Q: What does r²SCAN give for MoCrIr₆ in #187?
A: The bulk modulus is 336 GPa.

Task: estimate the r²SCAN result for Ta₆Co₁₆Si₇ in #225.
Answer: bulk modulus 244 GPa

Task: estimate the r²SCAN result for Fe₂SiS₄ in #62.
Answer: bulk modulus 70 GPa

Q: What does r²SCAN give for Ni₉AlSi₂ in #123?
A: The bulk modulus is 227 GPa.

Task: estimate the r²SCAN result for Ta₂Nb₅Ni₆ in #166.
Answer: bulk modulus 217 GPa

Q: What does r²SCAN give for Ni₇Ge in #187?
A: The bulk modulus is 208 GPa.

Q: What does r²SCAN give for CrPd₂Au in #123?
A: The bulk modulus is 159 GPa.

Task: estimate the r²SCAN result for Mg₂NbB₆ in #191.
Answer: bulk modulus 200 GPa